compound, space group, case, observed, method, remark, result
spherocobaltite (cobalt(II) carbonate), -, -, -, r2SCAN+rVV10, -, net spin moment 0.0 μB/atom
MnAlO3(OH), "Pmn2_1, No. 31", -, -, r2SCAN+U, -, formation enthalpy -2.2 eV atom⁻¹
ThFe3Al2, "Cmmm, No. 65", -, -, r2SCAN with spin-orbit coupling in second variation, -, orbital magnetic moment of the most magnetic atom (r2SCAN) 0.055 Bohr magnetons
CaMnO2, Pmmn, -, -, r2SCAN+U, -, theoretical density 4.29 g/cm³; energy relative to competing phases 19 meV/atom
Na2FeSnS4, "I-4, No. 82", -, -, r2SCAN, -, formation enthalpy -0.9 eV atom⁻¹
Li2LaNiO4, "I-42m, No. 121", -, -, r2SCAN+U, the crystal is unstable, reaction energy for O2 evolution -1.83 eV per molecule
LiCrV2O4, "P2/c, No. 13", -, -, r2SCAN+U, -, volume per atom 9 Å^3/atom
BaLa2PdO5, "P4/mbm, No. 127", -, -, r2SCAN, -, volume per atom 16 Å^3/atom
NaHg4As3, R-3m, -, -, r2SCAN, -, volume per atom 26 Å^3/atom
PbBeO2, "C222_1, No. 20", -, -, r2SCAN+rVV10, -, shear modulus μ 37.9 GPa; Young's modulus of elasticity 89.1 GPa
Ba3Ce4O9, R3, -, -, r2SCAN, -, shear modulus μ 36 GPa; Young's modulus of elasticity 94 GPa
TiTa3Nb2Sn2, Pmm2, -, -, PBE, -, formation enthalpy -0.1 eV atom⁻¹
SrSiF6, F-43m, -, -, r2SCAN, -, optical dielectric constant calculated with r2SCAN 1.91
cubic ytterbium difluoride, -, NM calculation, -, r2SCANh, -, calculated band gap 0.7 eV
Y3Pd2, "R-3, No. 148", -, -, r2SCAN, -, theoretical density 6.49 g/cm³; energy relative to competing phases 10 meV/atom; cohesive energy 4.84 eV atom⁻¹; DOS at the Fermi level 1.04 per eV per atom
β-cuprous iodide, "P-3m1, No. 164", -, "CuI (F-43m): formation enthalpy = -67.8 kJ/mol, or -0.351 eV/atom (298.15 K)", r2SCAN+rVV10, -, formation enthalpy -0.2 eV atom⁻¹
CdCrSe2, "Cm, No. 8", -, -, r2SCAN, the magnetic order is undecided, net spin moment 1.0 μB/atom
Hf2FeSi2, "C2/m, No. 12", -, -, PBEsol, -, volume per atom 15 Å^3/atom
EuSiB2O6, "P1, No. 1", -, -, r2SCAN, the magnetic order is undecided, net spin moment 0.7 μB/atom
Zr3Nb2Si3C, P63/mcm, -, -, PBE, -, net spin moment 0.0 μB/atom
Li2NiH6, "P-3m1, No. 164", -, -, r2SCAN, -, theoretical density 1.59 g/cm³; energy relative to competing phases 52 meV/atom; cohesive energy 2.64 eV atom⁻¹
MgCoNi2B2, "P6_222, No. 180", NM calculation, -, r2SCAN, -, shear modulus μ 105 GPa; Young's modulus of elasticity 270 GPa
calcium diiodide, "P-3m1, No. 164", -, -, vdW-DF3-opt2, -, net spin moment 0.0 μB/atom
KCuHfS3, "Cmcm, No. 63", -, -, PBE, -, volume per atom 22 Å^3/atom